CaZrCu2 in P4/mmm, No. 123
functional: r2SCAN+SOC
density of states N(E) averaged over approximately E_F ± 0.4 eV: 0.767 states/eV per atom

LaCu2Bi2S2O4 in I4/mmm, No. 139, neutral antisite Cu on the S sublattice (CuS), simulation box of 33 atoms
functional: rVV10
density of states N(E) averaged over approximately E_F ± 0.4 eV: 0.354 states/eV per atom

MoP (molybdenum phosphide) in P3m1, No. 156, Mo-site As (AsMo), 1 of 18 replaced
functional: r²SCAN
density of states N(E) averaged over approximately E_F ± 0.4 eV: 0.395 states/eV per atom

BaLa2Zn3 in P4/mmm, neutral Zn vacancy (13-fold site), 24-atom cell
functional: HSE06
density of states N(E) averaged over approximately E_F ± 0.4 eV: 0.744 states/eV per atom

RuPt4NiSi4 in Pm
functional: HISS+SOC
density of states N(E) averaged over approximately E_F ± 0.4 eV: 0.291 states/eV per atom

TaW3S5Se3 in Cm, No. 8
functional: GFN1-xTB (tight binding)
density of states N(E) averaged over approximately E_F ± 0.4 eV: 0.381 states/eV per atom

Pt2ZnSi in P2_1/m, No. 11
functional: HLE17
density of states N(E) averaged over approximately E_F ± 0.4 eV: 0.332 states/eV per atom

La3Fe2Cu2Si4 in Immm, No. 71, neutral Fe vacancy (VFe), simulation box of 33 atoms
functional: HSE06
density of states N(E) averaged over approximately E_F ± 0.4 eV: 0.502 states/eV per atom

Mn2FeAs in F-43m, neutral Mn vacancy (next to 4 Fe and 4 Mn), 32-atom cell
functional: optB88-vdW
remark: doubtful
density of states N(E) averaged over approximately E_F ± 0.4 eV: 0.700 states/eV per atom
spin polarization near E_F: 61.04 %
net spin magnetisation per cell: 16.98 Bohr magnetons
highest spin magnetic moment among all atomic sites: 2.493 Bohr magnetons

Ta2Si in I4/mcm, Ga substituting for Ta, 1 in 16
functional: r2SCAN+SOC
density of states N(E) averaged over approximately E_F ± 0.4 eV: 0.474 states/eV per atom

SrMg6Ge2 in P4/mmm, No. 123, Ge-site Zn (ZnGe), 1 of 8 replaced
functional: PBEsol
density of states N(E) averaged over approximately E_F ± 0.4 eV: 0.346 states/eV per atom

V2MoRu in P4/mmm, No. 123, Ru-site Ni (Ni_{Ru}), 1 of 8 replaced
functional: HSE06
density of states N(E) averaged over approximately E_F ± 0.4 eV: 0.418 states/eV per atom

TaRu6Al5 in C2/m, Au substituting for Ru (next to 7 Al, 6 Ru and 1 Ta), 1 in 18
functional: optB86b-vdW
density of states N(E) averaged over approximately E_F ± 0.4 eV: 0.556 states/eV per atom

MgYAg6 in C2/m, No. 12
functional: r2SCAN+SOC
density of states N(E) averaged over approximately E_F ± 0.4 eV: 0.369 states/eV per atom

Y2Pd3PtGe4 in C222, No. 21
functional: r²SCAN
density of states N(E) averaged over approximately E_F ± 0.4 eV: 0.466 states/eV per atom

Ti2Al in P6_3/mmc, No. 194, neutral antisite Ti on the Al sublattice (TiAl), simulation box of 36 atoms
functional: LDA
density of states N(E) averaged over approximately E_F ± 0.4 eV: 1.124 states/eV per atom

Ag6InSb in Pmm2, No. 25, neutral Ag vacancy (VAg) (site 2 of 4), simulation box of 32 atoms
functional: r²SCAN
density of states N(E) averaged over approximately E_F ± 0.4 eV: 0.284 states/eV per atom

Sc6P3As2Sb in C2/m, No. 12, neutral P vacancy (VP) (site 2 of 2), simulation box of 36 atoms
functional: PBEsol
remark: doubtful: it relaxed to a cell whose proportions differ from the given one's by over 8%
density of states N(E) averaged over approximately E_F ± 0.4 eV: 0.266 states/eV per atom

CaPdIn5 in P4/mmm, No. 123
functional: r²SCAN
density of states N(E) averaged over approximately E_F ± 0.4 eV: 0.328 states/eV per atom

In3GaNAs3 in P1, No. 1, Ga-site Si (SiGa), 1 of 4 replaced
functional: r²SCAN
density of states N(E) averaged over approximately E_F ± 0.4 eV: 0.097 states/eV per atom

Pt3Cu2Al3 in P4mm, No. 99, Cu-site Au (AuCu) (next to 8 Al and 4 Pt), 1 of 8 replaced
functional: r2SCAN+rVV10
density of states N(E) averaged over approximately E_F ± 0.4 eV: 0.343 states/eV per atom

La2Pd3IrSn4 in C222, No. 21, Pd-site In (InPd) (4-fold site), 1 of 9 replaced
functional: r2SCAN+rVV10
density of states N(E) averaged over approximately E_F ± 0.4 eV: 0.526 states/eV per atom

Y2HfP3 in P-3m1, No. 164, neutral He in an interstitial position (He_{i}), simulation box of 24 atoms
functional: PBEsol
density of states N(E) averaged over approximately E_F ± 0.4 eV: 0.246 states/eV per atom

B1 scandium nitride, Sc-site Hf (HfSc), 12.5% Hf doping
functional: LAK
density of states N(E) averaged over approximately E_F ± 0.4 eV: 0.103 states/eV per atom